Computed values

| Formula | Space group | Case | lab value | Method | Remark | ΔEf [eV per atom] |
|---|---|---|---|---|---|---|
| Al2In2BP5 | Cm | - | - | r²SCAN+D4 | doubtful: it includes the strain energy of another functional's geometry | -0.37 |
| PtVS3Se | P3m1 | spin-polarized, FM | - | TM | doubtful: it includes the strain energy of another functional's geometry | -0.60 |
| PdNi3 | Imm2 | - | - | MACE-MPA-0 (machine-learned potential) | - | 0.07 |
| MnMg2Cl6 | C2/m | spin-polarized, FM | - | GGA-PBEsol | doubtful: it includes the strain energy of another functional's geometry | -1.64 |
| BiIn2NiPd | P3m1 | - | - | r²SCAN | - | -0.17 |
| MgCoFe2B | P4/mmm | - | - | GGA-PBEsol | - | 0.00 |
| Al2Ir3Mn | P-3m1 | - | - | GGA-PBEsol | - | -0.69 |
| ordered SbSe1.5S0.5 | Cm | - | - | rVV10 | - | -0.24 |
| silver gallium selenide | Ibam | - | AgGaSe2 (I-42d): formation enthalpy = -239.4 kJ/mol (298 K, EMF) | PET-OMat-S+D3(BJ) (machine-learned potential) | - | -0.34 |
| VMoP2 | P63/mmc | - | - | DFT-LDA | - | -0.87 |
| Pb9Sn2Si5 | R3m | - | - | BEEF-vdW | doubtful: it includes the strain energy of another functional's geometry | 0.37 |
| Pd3TeSe5 | R3 | - | - | HSE | doubtful: it includes the strain energy of another functional's geometry | -0.31 |
| Cu12MoCr2 | I4/m | - | - | PET-OMat-S (machine-learned potential) | - | 0.21 |
| TiSn2SSe5 | P3m1 | - | - | DFT-LDA | - | -0.61 |
| USbTe | P4/nmm | - | - | DFT-LDA | - | -0.41 |
| Cu6NbY2 | P6/mmm | - | - | r²SCAN | - | -0.03 |
| UNiSb2 | P4/nmm | - | - | AM05 | not the ground state; doubtful: it includes the strain energy of another functional's geometry | -0.31 |
| Ga4Al2As3Sb3 | P3m1 | - | - | GGA-PBEsol | - | -0.19 |
| Rb2NbBr2I4 | I4/mmm | - | - | r²SCAN | - | -1.37 |
| GaIn5Sb6 | C222 | - | - | WC | doubtful: it includes the strain energy of another functional's geometry | -0.08 |
| Ta2LaSi2 | I4/mmm | - | - | GGA-PBEsol | - | -0.62 |
| Ga3Cd3Si2SbO14 | P321 | - | - | GGA-PBEsol | - | -1.93 |
| Sn3TiS6Se2 | R-3m | - | - | GGA-PBEsol | - | -0.60 |
| ZnPtLa2Mg4 | Amm2 | - | - | r²SCAN | - | -0.48 |
| La3Ir7Pd2 | R-3m | - | - | optB88-vdW | doubtful: it includes the strain energy of another functional's geometry | -0.63 |
| V3Ti3C4 | P3m1 | - | - | r²SCAN | - | -0.66 |
| Ni4Pt7 | P-1 | - | - | TM | doubtful: it includes the strain energy of another functional's geometry | -0.04 |
| VNO2F6 | C2/m | - | - | BEEF-vdW | - | -1.90 |
| Ag2CdSnS2Se2 | Ama2 | - | - | GGA-PBEsol | - | -0.23 |
| IrBa2O4 | I4/mmm | - | - | r²SCAN | - | -2.12 |
| AlFe3SiGe | P4/mmm | - | - | AM05 | doubtful: it includes the strain energy of another functional's geometry | -0.44 |
| Pt5Mn3 | P2/m | - | - | PET-OMat-S (machine-learned potential) | - | -0.39 |